Computed values

## MgY2P2Br2 (space group R3m)
TPSS results
calculated electronic band gap: 1.31 eV